Calculated properties

baddeleyite (zirconium dioxide), Ta atom occupying a Zr lattice site neighboring an O monovacancy / PBE0 / Eb (energy cost of separating the pair) for Ta_{Zr}[+1] + V_{O}[+2] -> (Ta_{Zr}–V_{O})[+3]: -0.32 eV / Eb (energy cost of separating the pair) for Ta_{Zr}[+1] + V_{O}[+1] -> (Ta_{Zr}–V_{O})[+2]: -0.07 eV / Eb (energy cost of separating the pair) for Ta_{Zr}[+1] + V_{O}[0] -> (Ta_{Zr}–V_{O})[+1]: 0.34 eV / Eb (energy cost of separating the pair) for Ta_{Zr}[0] + V_{O}[0] -> (Ta_{Zr}–V_{O})[0]: 0.55 eV / Eb (energy cost of separating the pair) for Ta_{Zr}[0] + V_{O}[−1] -> (Ta_{Zr}–V_{O})[−1]: 0.65 eV